First-principles data

We ran r²SCAN on PdAu2Cu3Sn6 in R3 (remark: doubtful) and found that its excess enthalpy over a mechanical mixture of R3 AuCuSn2 and R3 PdCuSn2 is -11.29 meV/atom.